Simulation summary

At the GGA-PBE level, OZr3 [P6_322] (remark: doubtful: it includes the strain energy of another functional's geometry) shows a formation energy of -1.40 eV per atom.

According to GGA-PBE, Ge2NiRu [P2_1/m] (remark: doubtful: it includes the strain energy of another functional's geometry) has a formation energy of -0.24 eV per atom.

At the PBE+D3(BJ) level, Pt3SSe2Te3 [P3m1] shows a formation energy of -0.36 eV per atom.

According to PET-MAD-S 1.6 (machine-learned potential), ordered Ge0.25Si0.75 [R3m] has a formation energy of 0.00 eV per atom.

According to GGA-PBE, ClNTi2 [P-3m1] (remark: doubtful: it includes the strain energy of another functional's geometry) has a formation energy of -1.23 eV per atom.

At the r2SCAN+D4 level, an atomically thin sheet of ordered InSe0.5S0.5 [R3m] (1 monolayer) shows a formation energy of -0.67 eV per atom.

At the GGA-PBE level, a sheet of Nb2W2Te3Se5 (remark: doubtful: it includes the strain energy of another functional's geometry) shows a formation energy of -0.51 eV per atom.

According to GGA-PBE, C6Ge2SiSn3 [Cm] has a formation energy of 0.56 eV per atom.

According to MACE-MPA-0 (machine-learned potential), Ge3NiPd3Pt2 [Pm] has a formation energy of -0.46 eV per atom.

According to r2SCAN meta-GGA, ordered PdSe0.25S1.75 [R3] (remark: doubtful: it includes the strain energy of another functional's geometry) has a formation energy of -0.28 eV per atom.

At the PW91 level, CaCo4MgO8 [Amm2] (remark: doubtful: it includes the strain energy of another functional's geometry) shows a formation energy of -1.54 eV per atom.

At the PBE+D3(BJ) level, an atomically thin sheet of ordered GaTe0.25Se0.5S0.25 [P2/m] (1 monolayer) shows a formation energy of -0.46 eV per atom.

According to TPSS, ordered ZnTe0.25Se0.75 [P-43m] has a formation energy of -0.59 eV per atom.

According to MACE-MPA-0 (machine-learned potential), AgS2Sb [C2/c] has a formation energy of -0.16 eV per atom. In the lab, AgS2Sb (phase not stated) shows a formation enthalpy of -103 kJ/mol (298 K, EMF).

At the r2SCAN meta-GGA level, α-PbO2-type GeO2 [Pbcn] shows a formation energy of -1.83 eV per atom. When GeO2 (phase not stated) is measured, the formation enthalpy is -536.8 kJ/mol (298 K).

At the GGA-PBEsol level, SnSi5C2 [P-42m] shows a formation energy of 0.36 eV per atom.